First-principles data

Calculations on delafossite CuInO2 with Boltzmann equation in r²SCAN yield a proportion of κL due to wave-like phonon tunnelling at 300 K (Boltzmann equation, r2SCAN) of 0.37 %, a highest-to-lowest directional ratio of lattice thermal conductivity κl at 300 K obtained by solving the BTE with r2SCAN force constants of 1.40, a lowest principal lattice thermal conductivity at 300 K from the phonon Boltzmann equation with r2SCAN force constants of 26.49 W/(m·K), a mean relative phonon linewidth at 300 K (BTE, r2SCAN) of 1.11 % and a κl,avg (300 K, phonon BTE, r2SCAN) of 30.03 W/(m·K). Calculations on SmScO3 [Pnma] with Boltzmann equation in r²SCAN yield a proportion of κL due to wave-like phonon tunnelling at 300 K (Boltzmann equation, r2SCAN) of 9.00 %, a highest-to-lowest directional ratio of lattice thermal conductivity κl at 300 K obtained by solving the BTE with r2SCAN force constants of 1.19, a lowest principal lattice thermal conductivity at 300 K from the phonon Boltzmann equation with r2SCAN force constants of 4.21 W/(m·K), a mean relative phonon linewidth at 300 K (BTE, r2SCAN) of 2.60 % and a κl,avg (300 K, phonon BTE, r2SCAN) of 4.58 W/(m·K). With Boltzmann equation in r²SCAN, we obtain for B2 Be1 O4 [Cc, No. 9] a proportion of κL due to wave-like phonon tunnelling at 300 K (Boltzmann equation, r2SCAN) of 0.60 %, a highest-to-lowest directional ratio of lattice thermal conductivity κl at 300 K obtained by solving the BTE with r2SCAN force constants of 1.26, a lowest principal lattice thermal conductivity at 300 K from the phonon Boltzmann equation with r2SCAN force constants of 77.41 W/(m·K), a mean relative phonon linewidth at 300 K (BTE, r2SCAN) of 0.25 % and a κl,avg (300 K, phonon BTE, r2SCAN) of 85.19 W/(m·K). Calculations on Li1 Mo1 O2 [P-1, No. 2] with Boltzmann equation in r²SCAN yield a proportion of κL due to wave-like phonon tunnelling at 300 K (Boltzmann equation, r2SCAN) of 11.37 %, a highest-to-lowest directional ratio of lattice thermal conductivity κl at 300 K obtained by solving the BTE with r2SCAN force constants of 2.45, a lowest principal lattice thermal conductivity at 300 K from the phonon Boltzmann equation with r2SCAN force constants of 2.87 W/(m·K), a mean relative phonon linewidth at 300 K (BTE, r2SCAN) of 4.50 % and a κl,avg (300 K, phonon BTE, r2SCAN) of 5.18 W/(m·K). Calculations on B6 Cr1 Li2 Mg1 P12 Re2 [P31m, No. 157] with Boltzmann equation in r²SCAN yield a proportion of κL due to wave-like phonon tunnelling at 300 K (Boltzmann equation, r2SCAN) of 4.77 %, a κL,max/κL,min (r2SCAN, 300 K) of 7.8 and a mean relative phonon linewidth at 300 K (r2SCAN) of 0.6 %. Calculations on Sr2CaAlO4F [Fmmm] with Boltzmann equation in r²SCAN yield a proportion of κL due to wave-like phonon tunnelling at 300 K (Boltzmann equation, r2SCAN) of 25.79 %, a κL,max/κL,min (r2SCAN, 300 K) of 1, a lowest directional κL at 300 K (r2SCAN) of 2.31 W/(m·K), a mean relative phonon linewidth at 300 K (r2SCAN) of 4.1 % and a κl,avg (300 K, phonon BTE, r2SCAN) of 2.37 W/(m·K). With Boltzmann equation in r²SCAN+rVV10, we obtain for Be1 Cu2 Sn1 Te4 [I-4, No. 82] a proportion of κL due to wave-like phonon tunnelling at 300 K (Boltzmann equation, r2SCAN) of 0.58 %, a highest-to-lowest directional ratio of lattice thermal conductivity κl at 300 K obtained by solving the BTE with r2SCAN force constants of 1.17, a lowest principal lattice thermal conductivity at 300 K from the phonon Boltzmann equation with r2SCAN force constants of 8.34 W/(m·K), a mean relative phonon linewidth at 300 K (BTE, r2SCAN) of 1.04 % and a r²SCAN+rVV10 κl,avg at T = 300 K of 9.31 W/(m·K). Calculations on Au3 Cu3 Nb2 Se8 [P-43m, No. 215] with Boltzmann equation in r²SCAN yield a proportion of κL due to wave-like phonon tunnelling at 300 K (Boltzmann equation, r2SCAN) of 17.60 %, a highest-to-lowest directional ratio of lattice thermal conductivity κl at 300 K obtained by solving the BTE with r2SCAN force constants of 1.00, a lowest principal lattice thermal conductivity at 300 K from the phonon Boltzmann equation with r2SCAN force constants of 0.67 W/(m·K), a mean relative phonon linewidth at 300 K (BTE, r2SCAN) of 5.66 % and a κl,avg (300 K, phonon BTE, r2SCAN) of 0.67 W/(m·K).